{"formula": "O vacancy with 2 N in place of 2 O beside it near the interface of Al2O3 on GaN(0001)", "case": "0.8 Å into amorphous Al₂O₃ from interface 1 (Ga face, (0001), of GaN)", "xc": "TASK", "remark": "one site in one model; the glass itself may hold the carrier; involves a charge at which two N have bonded as N2 or its anion; the defect moves or rebonds away from this site; includes a wider rearrangement of the stack; the same calculation in HSE06 missed its lab check", "Et − Ev (+4/+3), GaN [eV]": 0.46, "Et − Ev (+3/0), GaN [eV]": 0.31}
{"formula": "Ga vacancy near the interface of an Al₂SiO₅ layer on a GaN(0001) substrate", "case": "interface 2: N-polar GaN(000-1) against Al₂SiO₅, site 1.5 Å into GaN with 4 N neighbours", "xc": "HISS", "remark": "one site in one model; a metastable level in HSE06; the same calculation in HSE06 missed its lab check", "Et − Ev (0/-1), GaN [eV]": 1.83}
{"formula": "an N vacancy with added 2 H near the interface of pseudomorphic Al0.25Ga0.75N on GaN(0001)", "case": "1.6 Å into the GaN from interface 1, the Ga face, (0001), of GaN against Al0.25Ga0.75N", "xc": "DFT (r2SCAN)", "remark": "one site in one model; one charge is only metastable; its depth differs with its charge; the same calculation in HSE06 missed its lab check", "Et − Ev (+2/+1), GaN [eV]": -0.78}
{"formula": "Si on Ga's site near the interface of SiO2 on the polar faces of GaN", "case": "3.3 Å into the GaN from interface 1, the Ga face, (0001), of GaN against SiO2, at a site bonded to 4 N", "xc": "HISS", "remark": "one site in one model; the same calculation in HSE06 missed its lab check", "Et − Ev (+1/0), GaN [eV]": 3.42}
{"formula": "N vacancy near the heterointerface of Al₀.₅Ga₀.₅N grown pseudomorphically on GaN(0001)", "case": "interface 1: Ga-polar GaN(0001) against Al₀.₅Ga₀.₅N, site 1.6 Å into GaN with 4 Ga neighbours", "xc": "HISS", "remark": "one site in one model; a metastable level in HSE06; the same calculation in HSE06 missed its lab check", "Et − Ev (+3/+2), GaN [eV]": 0.91, "Et − Ev (+2/+1), GaN [eV]": 0.85}
{"formula": "Ge on Ga's site with added H near the interface of Si3N4 on the polar faces of GaN", "case": "3.2 Å deep in GaN, interface 1, Ga-face (0001) GaN/Si₃N₄", "xc": "HISS", "remark": "one site in one model; the passivant doesn't stay bonded at the defect; the same calculation in HSE06 missed its lab check", "Et − Ev (+2/0), GaN [eV]": 3.07}
{"formula": "an N vacancy near the interface of HfO2 on GaN(0001)", "case": "1.5 Å into the GaN from interface 1, the Ga face, (0001), of GaN against HfO2, at a site bonded to 4 Ga", "xc": "hybrid DFT (HSE06)", "remark": "one site in one model; a metastable level; the defect moves or rebonds away from this site; includes a wider rearrangement of the stack; not converged with the cell's size; this method missed its lab check", "Et − Ev (+3/+2), GaN [eV]": 1.89, "(+3/+2) charge transition level below the CBM of GaN [eV]": 1.32, "(+3/+2) charge transition level above the a-HfO₂ VBM [eV]": 2.96, "thermodynamic transition level (+3/+2), energy below the conduction band minimum of amorphous HfO₂ [eV]": 2.59}